Within HSE, B2 cobalt aluminide (shear strain of +2.4% between the [110] and [001] directions) is found to have a lowest optical phonon at the zone centre (negative if imaginary) of 323.7 cm⁻¹. Ag₂CuSbO₄ (P1, triclinic) was studied in SevenNet-0 (machine-learned potential), where its lowest optical phonon at the zone centre (negative if imaginary) equals 31.43 cm⁻¹. Within PET-MAD-S 1.6 (machine-learned potential), Sn₃Ge₈Si (P3m1, trigonal) (shear strain of +6.75% between the [112̄0] and [0001] directions) is found to have a lowest optical phonon at the zone centre (negative if imaginary) of 33.27 cm⁻¹. Within r²SCAN, Cs₂KRbCa₄Sb₄ (I4mm, tetragonal) (uniaxially strained by -1.5% along [100]) is found to have a lowest optical phonon at the zone centre (negative if imaginary) of 37.29 cm⁻¹, a mean electronic relative permittivity of 5.492 and a long-wavelength refractive index (mean over directions) of 2.343. Ti₃Pt (Pm3̄n, cubic) (shear strain of +4.5% between the [001] and [110] directions) was studied in r²SCAN, where its lowest optical phonon at the zone centre (negative if imaginary) equals 112.6 cm⁻¹. Within r²SCAN, HfGe₂ (hafnium digermanide) (Fddd, orthorhombic) (at the lattice parameters of TiGe₂) is found to have a lowest optical phonon at the zone centre (negative if imaginary) of 115.7 cm⁻¹. Within PET-OMat-S (machine-learned potential), Y4Hf3ZrPb4 (C2/m) is found to have a lowest optical phonon at the zone centre (negative if imaginary) of 41.03 cm⁻¹. Cl (Cmce) (at 2 GPa) was studied in PET-OMAD-S+D3(BJ) (machine-learned potential), where its lowest optical phonon at the zone centre (negative if imaginary) equals 28.94 cm⁻¹. LaRu₂Si₂N (I4/mmm, tetragonal) (uniaxially strained by +3% along [110]) was studied in GGA-PBEsol, where its lowest optical phonon at the zone centre (negative if imaginary) equals 31.22 cm⁻¹. KRhSe2 (R3m) (+3% biaxial strain in the (0001) plane) was studied in r²SCAN, where its lowest optical phonon at the zone centre (negative if imaginary) equals 99.23 cm⁻¹. LuPtGe₃ (I4mm, tetragonal) was studied in PET-OMat-S (machine-learned potential), where its lowest optical phonon at the zone centre (negative if imaginary) equals 17.59 cm⁻¹. Within GGA-PBEsol, EuFeCoP₂ (I4̄m2, tetragonal) is found to have a lowest optical phonon at the zone centre (negative if imaginary) of 121.7 cm⁻¹. Within SevenNet-0 (machine-learned potential), PbSnS₂ (R3m, rhombohedral) is found to have a lowest optical phonon at the zone centre (negative if imaginary) of 33.12 cm⁻¹. Within GGA-PBEsol, SrMg₂Bi₂ (I4/mmm, tetragonal) (-2% biaxial strain parallel to (001)) is found to have a lowest optical phonon at the zone centre (negative if imaginary) of 63.01 cm⁻¹. Within GGA-PBEsol, Au₉InSb₂ (P3̄m1, trigonal) is found to have a lowest optical phonon at the zone centre (negative if imaginary) of 27.15 cm⁻¹. Within HSE, Li₃ScAs₂ (P3̄m1, trigonal) is found to have a lowest optical phonon at the zone centre (negative if imaginary) of 136.2 cm⁻¹. Within r²SCAN, Y₂Se₃ (yttrium(III) selenide) (C2/m, monoclinic) is found to have a lowest optical phonon at the zone centre (negative if imaginary) of 77.16 cm⁻¹. θ-Al₂Cu was studied in PET-OMAD-S (machine-learned potential), where its lowest optical phonon at the zone centre (negative if imaginary) equals 133.1 cm⁻¹. Sr₂BN₂Br (R3̄m, rhombohedral) was studied in GGA-PBEsol, where its lowest optical phonon at the zone centre (negative if imaginary) equals 52.78 cm⁻¹ and its lattice thermal conductivity along the c axis at 300 K equals 2.780 W/(m K). Within GGA-PBEsol, Ni₂In₃ (P3̄m1, trigonal) (+2% equibiaxial strain in (112̄0), other strain components zero) is found to have a lowest optical phonon at the zone centre (negative if imaginary) of 101.9 cm⁻¹. MgCd₃Te₄ (Pmm2, orthorhombic) (shear strain of +3.6% between the [001] and [010] directions) was studied in HSE, where its lowest optical phonon at the zone centre (negative if imaginary) equals 35.23 cm⁻¹. Ba2HgCu (R3m) was studied in r²SCAN, where its lowest optical phonon at the zone centre (negative if imaginary) equals 40.08 cm⁻¹. Nb₄Rh (I4/m, tetragonal) was studied in r²SCAN, where its lowest optical phonon at the zone centre (negative if imaginary) equals 130.5 cm⁻¹. rhombohedral potassium niobate (R3m, rhombohedral) (+2% equibiaxial strain in (0001), other strain components zero) was studied in r²SCAN, where its lowest optical phonon at the zone centre (negative if imaginary) equals 165.6 cm⁻¹, its mean electronic relative permittivity equals 4.622, its long-wavelength refractive index (mean over directions) equals 2.150 and its birefringence (extraordinary less ordinary index) equals -0.143. In the lab, unstrained KNbO3 (Amm2) shows an electronic permittivity of 4.69 and a refractive index of 2.3. In the lab, unstrained KNbO3 (orthorhombic, Amm2) shows a size of the birefringence of 0.1789 (single crystal, at 532 nm).